Task: estimate the r2SCAN+rVV10 result for the ligand transfer F* + AlCl(CH3)2 → Cl* + AlF(CH3)2, which hands Cl to a top Zr atom (originally bonded to 5 F and 3 O; already with 1 Cl in place of as many F) on fluorinated monoclinic ZrO2(-111), with 18.0 F per nm² (1.33 nm² cell) (remark: this method missed its lab check on barriers; a lower path may exist; the starting surface has a lower form; the surface is metastable, as it has a lower form).
Answer: activation barrier (from the adsorbed state) 0.76 eV, transition-state energy (relative to the separated reactants) -0.69 eV and reverse barrier (from the adsorbed products) 0.27 eV

Q: What does hybrid DFT (HSE06) give for In on Al's site near the interface of Al2O3 on As-terminated In0.5Ga0.5As(001) (a-Al2O3 region, 5.1 Å from interface 1 (top face of As-terminated In0.5Ga0.5As(001) facing Al2O3), 5-fold coordinated to O) (remark: one site in one model; this method missed its lab check)?
A: The isotropic In-115 hyperfine coupling of the atom with the most spin (charge state -1) is 8355.3 MHz.

Q: What does RPBE ΔSCF on r2SCAN+rVV10 geometries give for an S atom (in FS; bonded to F, and to 4 Ta of the surface) of reacted SF6 (split into FS (on Ta) and 5 × F (on Ta)) on adsorbate-free Ta(110) (0.81 nm⁻² coverage) (remark: its lab check passed, but had no case like this; other products may be lower)?
A: The core-level S 2p3/2 binding energy (from the Fermi level, calibrated to one measured line) is 163.20 eV.

Q: What does DFT (r2SCAN) give for a regular Hf atom (as a self-trapping site) near the interface of amorphous HfO2 on amorphous In3GaZn2O8 (2.4 Å into the amorphous HfO2 from interface 1, at a site bonded to 6 O, Fermi level at the VBM of amorphous In3GaZn2O8) (remark: one site in one model; includes a wider rearrangement of the stack; not converged with the cell's size; not checked against measurements)?
A: The formation energy from the neutral site as built (charge +2) is 0.95 eV.